DFT results

When Ni2Pt (Immm) is calculated with r²SCAN, the net spin moment is 0.68 μB/atom.
We ran r2SCAN+rVV10 on Ni<sub>2</sub>SbTe<sub>2</sub> (P6<sub>3</sub>/mmc) and found that its net spin moment is 0.00 μB/atom.